When L10 IrNb is calculated with HSE06 hybrid DFT, the electronic density of states near the Fermi level (within about 0.4 eV) is 0.656 states/eV per atom. When As substituting for Ge (4-fold site) in InIr4Sr2Ge3 [C222, orthorhombic] (on 1 of 9 sublattice sites) is calculated with DFT (PBEsol), the electronic density of states near the Fermi level (within about 0.4 eV) is 0.458 states/eV per atom. When Sn3Sc [P63/mmc, hexagonal] is calculated with DFT-LDA, the electronic density of states near the Fermi level (within about 0.4 eV) is 0.600 states/eV per atom. When Cr substituting for Mo (next to 6 Se) in Mo3NbSe4Te4 [P3m1, trigonal] (on 1 of 9 sublattice sites) is calculated with DFT-LDA, the electronic density of states near the Fermi level (within about 0.4 eV) is 0.384 states/eV per atom and the largest local spin magnetic moment μ_spin is 0.304 μB. We ran MS0 on Pd substituting for Au in B11 TiAu [P4/nmm] (1 in 16) and found that its electronic density of states near the Fermi level (within about 0.4 eV) is 0.560 states/eV per atom. We ran HSE06 hybrid DFT on a neutral Cu vacancy (next to 4 Al and 8 Pt) in Pt3Cu2Al3 [P4mm] (32-atom cell) and found that its electronic density of states near the Fermi level (within about 0.4 eV) is 0.289 states/eV per atom. When La2AgZn4Ge3 [C222] is calculated with DFT (PBEsol), the electronic density of states near the Fermi level (within about 0.4 eV) is 0.302 states/eV per atom. When PtV7 [I4/mmm, tetragonal] is calculated with DFT (PBEsol), the electronic density of states near the Fermi level (within about 0.4 eV) is 0.890 states/eV per atom.